## Ru7Ga3 (space group C2/m)
PBEsol results
average DOS within approximately ±0.2 eV of the Fermi level: 0.823 states/eV per atom

## NdPd2Sn2 (space group I4/mmm)
mBEEF results
average DOS within approximately ±0.2 eV of the Fermi level: 1.509 states/eV per atom
spin polarisation of the electronic states near the Fermi level: 61.89 %
maximum site-projected spin moment: 3.109 Bohr magnetons

## Cd2Sn2ZnSe5 (space group R3m)
LDA results
average DOS within approximately ±0.2 eV of the Fermi level: 0.101 states/eV per atom

## Co4Ge (space group C2/c), spin polarization neglected
r2SCAN results
average DOS within approximately ±0.2 eV of the Fermi level: 1.993 states/eV per atom
total energy with respect to the ferromagnetically initialised solution: 354.7 meV per Co atom